cubic spinel cadmium dichromium tetraoxide
functional: PBEsol
remark: the highest of several
zone-centre longitudinal optic mode frequency: 632 1/cm

K2CrO4 (Pnma)
functional: r2SCAN
remark: the highest of several in any direction
zone-centre longitudinal optic mode frequency: 994 1/cm

palmierite-type barium orthovanadate
functional: LDA
remark: the highest of several in any direction
zone-centre longitudinal optic mode frequency: 940 1/cm

monoclinic K3GdF6 (#14)
functional: r2SCAN+D3
remark: the highest of several in any direction; with HSE06's ε∞
zone-centre longitudinal optic mode frequency: 446 1/cm

trigonal Rb2ZrF6 (rubidium hexafluorozirconate) (#164)
functional: HSE06
remark: the highest of several in any direction
zone-centre longitudinal optic mode frequency: 578 1/cm

spinel zinc gallium oxide (#227)
functional: HSE06
remark: the highest of several
zone-centre longitudinal optic mode frequency: 679 1/cm

ferroelectric sodium nitrite
functional: revPBE
remark: the highest of several in any direction
zone-centre longitudinal optic mode frequency: 1302 1/cm

orthorhombic K4Nb6O17 (tetrapotassium hexaniobate) (#33)
functional: PBEsol
remark: the highest of several in any direction
zone-centre longitudinal optic mode frequency: 922 1/cm

wurtzite cadmium(II) selenide (#186)
functional: HSEsol
remark: the highest of several in any direction
zone-centre longitudinal optic mode frequency: 210 1/cm
experimental value: zone-centre LO phonon 213.9 cm⁻¹ (wurtzite, E1, Raman)

alpha-gallium mononitride
functional: B3LYP
remark: the highest of several in any direction
zone-centre longitudinal optic mode frequency: 734 1/cm
experimental value: zone-centre LO phonon 736 cm⁻¹ (wurtzite, polar optical phonon)

α-beryllium monoxide
functional: HSE06
remark: the highest of several in any direction
zone-centre longitudinal optic mode frequency: 1120 1/cm
experimental value: zone-centre LO phonon 1095 cm⁻¹ (wurtzite (bromellite), A1)

orthoferrite YFO
functional: HSE06+D3
remark: the highest of several in any direction
zone-centre longitudinal optic mode frequency: 685 1/cm

tetragonal HgCl (mercury monochloride) (#139)
functional: r2SCAN+rVV10
remark: the highest of several in any direction
zone-centre longitudinal optic mode frequency: 275 1/cm

rocksalt titanium(III) nitride (#225)
functional: LDA
remark: the same as its TO mode, since it is a metal in this method
zone-centre longitudinal optic mode frequency: 553 1/cm

TbMnO3 (Pnma)
functional: BLYP
remark: the highest of several in any direction
zone-centre longitudinal optic mode frequency: 634 1/cm

chalcopyrite zinc tin diphosphide (#122)
functional: PBE0
remark: the highest of several in any direction
zone-centre longitudinal optic mode frequency: 371 1/cm

monoclinic KPb2Cl5 (potassium lead chloride) (#14)
functional: revPBE+D3
remark: it relaxed far from the starting structure; the highest of several in any direction
zone-centre longitudinal optic mode frequency: 225 1/cm

3R-copper(I) chromite
functional: r2SCAN+U, with HSE06's ε∞
remark: the highest of several in any direction
zone-centre longitudinal optic mode frequency: 776 1/cm

BiTeI (P3m1)
functional: r2SCAN+D4
remark: the highest of several in any direction
zone-centre longitudinal optic mode frequency: 155 1/cm

CdO (Fm-3m)
functional: vdW-DF-cx
remark: the same as its TO mode, since it is a metal in this method
zone-centre longitudinal optic mode frequency: 260 1/cm
experimental value: zone-centre LO phonon 527 cm⁻¹ (cubic)

rutile tin(IV) oxide
functional: r2SCAN+D3
remark: the highest of several in any direction
zone-centre longitudinal optic mode frequency: 752 1/cm

spinel zinc iron oxide (#227)
functional: r2SCAN+rVV10
remark: the highest of several; with HSE06's ε∞
zone-centre longitudinal optic mode frequency: 663 1/cm

cubic europous fluoride
functional: vdW-DF2
remark: the same as its TO mode, since it is a metal in this method
zone-centre longitudinal optic mode frequency: 169 1/cm
experimental value: zone-centre LO phonon 347 cm⁻¹ (fluorite, 298 K)

rutile MnF2 (P42/mnm)
functional: r2SCAN+U
remark: the highest of several in any direction; with HSE06's ε∞
zone-centre longitudinal optic mode frequency: 495 1/cm